formula & space group & case & theory & remark & result \\
\hline
GaAlBP$_{3}$ & P3m1 & neutral phosphorus-site vacancy ($\mathrm{V_{P}}$) (site 1 of 6), cell size N$_{atoms}$ = 48 & LDA & doubtful: the moment doesn't fit the electron count, so bands are partly filled on this k-mesh & calculated energy gap between occupied and unoccupied states 0.000 eV \\
Sn$_{2}$Si$_{4}$C$_{5}$Ge & P2 & neutral carbon-site vacancy ($\mathrm{V_{C}}$) (site 2 of 3), cell size N$_{atoms}$ = 48 & r²SCAN+D3(BJ)-ATM & - & calculated energy gap between occupied and unoccupied states 0.126 eV \\
ordered Ge$_{0.625}$Si$_{0.375}$ & Amm2 & neutral antisite silicon on the germanium sublattice ($\mathrm{Si_{Ge}}$) (site 3 of 4), cell size N$_{atoms}$ = 48 & GFN1-xTB (tight binding) & - & calculated energy gap between occupied and unoccupied states 0.000 eV \\
lutetium fluoride & Pm$\bar{3}$m & neutral lutetium-site vacancy ($\mathrm{V_{Lu}}$), cell size N$_{atoms}$ = 32 & HSE06 & - & calculated energy gap between occupied and unoccupied states 3.904 eV; total spin magnetic moment of the cell 3 μB; largest atomic spin magnetic moment 0.484 μB \\
TiMnIrSn & F$\bar{4}$3m & neutral antisite tin on the manganese sublattice ($\mathrm{Sn_{Mn}}$), cell size N$_{atoms}$ = 32 & LAK & doubtful: the moment doesn't fit the electron count, so bands are partly filled on this k-mesh & calculated energy gap between occupied and unoccupied states 0.000 eV \\
Ruddlesden-Popper Ba2ZrO4 & I4/mmm & Au substituting for Zr, 1 in 5 & DD-r²SCANH & - & calculated energy gap between occupied and unoccupied states 2.645 eV; total spin magnetic moment of the cell 1 μB; largest atomic spin magnetic moment 0.434 μB \\
ordered CdS$_{0.25}$Te$_{0.75}$ & Pmn2$_{1}$ & antimony dopant on a cadmium site ($\mathrm{Sb_{Cd}}$) (site 3 of 3), sublattice concentration 1/16 & LC-ωPBE & - & calculated energy gap between occupied and unoccupied states 5.542 eV; total spin magnetic moment of the cell 1 μB; largest atomic spin magnetic moment 0.537 μB \\
SnGe$_{4}$Si$_{7}$ & P3m1 & lead dopant on a silicon site ($\mathrm{Pb_{Si}}$) (site 1 of 7), sublattice concentration 1/28 & GFN1-xTB (tight binding) & - & calculated energy gap between occupied and unoccupied states 0.000 eV \\
Ga$_{7}$AlN$_{6}$P$_{2}$ & Pm & neutral antisite aluminum on the gallium sublattice ($\mathrm{Al_{Ga}}$) (site 5 of 5), cell size N$_{atoms}$ = 32 & PBEsol & - & calculated energy gap between occupied and unoccupied states 0.000 eV \\
Na$_{4}$NpO$_{5}$ & I4/m & neutral antisite neptunium on the sodium sublattice ($\mathrm{Np_{Na}}$), cell size N$_{atoms}$ = 30 & PBEsol & - & calculated energy gap between occupied and unoccupied states 0.000 eV \\
Rb$_{5}$AgSb$_{2}$ & R$\bar{3}$m & neutral antisite rubidium on the silver sublattice ($\mathrm{Rb_{Ag}}$), cell size N$_{atoms}$ = 32 & PBEsol & - & calculated energy gap between occupied and unoccupied states 0.440 eV \\
SC16 gallium arsenide & - & indium dopant on a gallium site ($\mathrm{In_{Ga}}$), sublattice concentration 1/16 & HSE06 & - & calculated energy gap between occupied and unoccupied states 0.048 eV \\